Simulation summary

[mBEEF] C₆H₂₈N₆S₆Si₂ (P1̄): m_e* = 2.00 m0
[DFT-r2SCAN] Hg₃AsCl₃ (Pm): m_e* = 0.13 m0
[DFT-r2SCAN] Ca₄H₆BrCl (C2/m), [010] axis strained uniaxially by +1.5% (remark: doubtful): m_e* = 0.60 m0
[OFR2] magnesium boron nitride (Mg₃BN₃) (P4/mmm): m_e* = 0.25 m0
[r2SCAN+rVV10] Pb₃Cd₂S₅ (I4/mmm), (100)-plane biaxial strain: +1.5%: m_e* = 0.26 m0
[GLLB-SC] Cs₄RbCuSb₂ (R3̄m), [11̄00] axis strained uniaxially by +2%: m_e* = 0.26 m0
[rSCAN] CFN (Imm2), P = 2 GPa: m_e* = 0.76 m0
[DFT-PBEsol] YSc4InN6 (P2/m), on the lattice of YSc4GaN6: m_e* = 0.21 m0
[DFT-r2SCAN] Pb₅HgS₆ (C2/m): m_e* = 0.22 m0
[SCAN] AlSb (F-43m): m_e* = 0.31 m0 [expt.: electron mass = 0.39 m_e (zincblende)]
[WC] cesium hydride (CsH) (Pm3̄m): m_e* = 0.38 m0
[DFT (LDA)] C4H8N10O8 (P-1), at 6 GPa: m_e* = 2.98 m0
[HSE06+D3] C6H4F4Br2N2 (P-1) (remark: doubtful): m_e* = 5.49 m0
[DFT-PBEsol] CdZn₄O₅ (Immm), [010] axis strained uniaxially by +1.5% (remark: doubtful: the gap is so narrow that the bands may be inverted): m_e* = 0.15 m0
[DFT-r2SCAN] BaAl2ZrO6 (R32): m_e* = 1.59 m0
[DFT-PBEsol] MgHfTiO₅ (Cmc2₁), +2.4% (001) biaxial strain, out-of-plane dimension fixed (remark: doubtful): m_e* = 2.84 m0